formula & functional & remark & result \\
\hline
SrGeTeO6 (0001) (P312) covered by TaS2 (0001) (P63/mmc) & r2SCAN+rVV10 & this method failed a lab check: work of separation & work of interfacial separation 0.397 J/m^2 \\
BP (110) (F-43m) covered by WSe2 (0001) (P63/mmc), coincidence cell 3 & r2SCAN+rVV10 & - & work of interfacial separation 0.297 J/m^2; shortest film–substrate distance 3.44 Å; dipole-induced potential shift at the interface -0.102 eV \\
Sb2S3 (100) (Pnma) covered by LaS (100) (Fm-3m) & r2SCAN+rVV10 & this method failed a lab check: work of separation & work of interfacial separation 1.48 J/m^2 \\
Pnnm PtO2(100) on R-3m YOF(0001) & r2SCAN+rVV10 & - & work of interfacial separation 1.33 J/m^2; shortest film–substrate distance 1.97 Å; dipole-induced potential shift at the interface 1.24 eV \\
NbN (10-10) (P-6m2) covered by ZrN (100) (Fm-3m) & r2SCAN+rVV10 & - & work of interfacial separation 2.27 J/m^2; shortest film–substrate distance 2.26 Å; Φ(ZrN) − Φ(NbN) -3.39 eV \\
HfO2 (001) (P42/nmc) covered by Ti2AlN (0001) (P63/mmc) & r2SCAN+rVV10 & this method failed a lab check: work of separation & work of interfacial separation 3.26 J/m^2 \\
RbHoSe2 (10-14) (R-3m) covered by Cu2CdSiTe4 (110) (I-42m) & r2SCAN+rVV10 & - & work of interfacial separation 0.404 J/m^2; shortest film–substrate distance 2.34 Å; dipole-induced potential shift at the interface 0.928 eV \\
CaF2 (110) (Fm-3m) covered by CaZrO3 (100) (Pnma), coincidence cell 2 & r2SCAN+rVV10 & - & work of interfacial separation 1.07 J/m^2; shortest film–substrate distance 2.16 Å; dipole-induced potential shift at the interface 1.74 eV \\
NbB (010) (Cmcm) covered by MoP (10-10) (P-6m2), coincidence cell 4 & r2SCAN+rVV10 & - & work of interfacial separation 5.50 J/m^2; shortest film–substrate distance 2.53 Å; Φ(MoP) − Φ(NbB) 1.37 eV \\
Fm-3m VH2(111) on Pm-3m Sr3BiN(110) & r2SCAN+rVV10 & this method failed a lab check: work of separation & work of interfacial separation 0.693 J/m^2 \\
FeSi (110) (P213) covered by GaSb (110) (F-43m) & r2SCAN+rVV10 & - & work of interfacial separation 2.14 J/m^2; shortest film–substrate distance 2.40 Å; dipole-induced potential shift at the interface -1.02 eV \\
RbErS2 (0001) (R-3m) covered by SrF2 (111) (Fm-3m) & r2SCAN+rVV10 & - & work of interfacial separation 0.197 J/m^2; shortest film–substrate distance 3.03 Å; dipole-induced potential shift at the interface 0.317 eV \\
BaF2 (110) (Fm-3m) covered by Ca2Ge (011) (Pnma) & r2SCAN+rVV10 & - & work of interfacial separation 1.05 J/m^2; shortest film–substrate distance 2.25 Å; dipole-induced potential shift at the interface 1.83 eV \\
P-3m1 Ge2As2Te5(0001) on F-43m InP(111)B & r2SCAN+rVV10 & - & work of interfacial separation 0.450 J/m^2; shortest film–substrate distance 3.06 Å; dipole-induced potential shift at the interface -0.313 eV \\
Fm-3m Al(100) on C2/c Li3TaO4(001) & r2SCAN+rVV10 & this method failed a lab check: work of separation & work of interfacial separation 0.735 J/m^2 \\
CuBSe2 (103) (I-42d) covered by VNi3 (101) (I4/mmm) & r2SCAN+rVV10 & this method failed a lab check: work of separation & work of interfacial separation 2.91 J/m^2 \\
Sb2Te3 (0001) (R-3m) covered by CaO2H2 (0001) (P-3m1) & r2SCAN+rVV10 & - & work of interfacial separation 0.208 J/m^2; shortest film–substrate distance 2.57 Å; dipole-induced potential shift at the interface -0.183 eV \\
SnO2 (100) (P42/mnm) covered by Cu2MgSiS4 (110) (Pmn21) & r2SCAN+rVV10 & - & work of interfacial separation 0.567 J/m^2; shortest film–substrate distance 1.93 Å; dipole-induced potential shift at the interface -0.816 eV \\
Ni (111)/CaMoO4 (001) & r2SCAN+rVV10 & this method failed a lab check: a work of adhesion's change between two substrates & work of separation (WoS) 0.920 J/m^2; W_ad (capped at 2γ_metal) 0.917 J/m^2; Young's contact angle 129 ° \\
Ca2SiO4 (100) (Pnma) covered by Pb (110) (Fm-3m) & r2SCAN+rVV10 & this method failed a lab check: work of separation & work of interfacial separation 0.756 J/m^2 \\
AlF3 (0001) (R-3c) covered by Bi4Se3 (0001) (R-3m) & r2SCAN+rVV10 & this method failed a lab check: work of separation & work of interfacial separation 0.174 J/m^2 \\
double-layer NbS2 & r2SCAN+rVV10 & this method failed a lab check: work of separation & interlayer separation energy 0.367 J/m^2 \\
NiSi (011) (Pnma) covered by Mo2C (111) (Pbcn) & r2SCAN+rVV10 & - & work of interfacial separation 3.78 J/m^2; shortest film–substrate distance 1.93 Å; Φ(Mo2C) − Φ(NiSi) -0.645 eV \\
ZrO2 (111) (Fm-3m) covered by PtCoO2 (01-12) (R-3m) & r2SCAN+rVV10 & this method failed a lab check: work of separation & work of interfacial separation 1.72 J/m^2 \\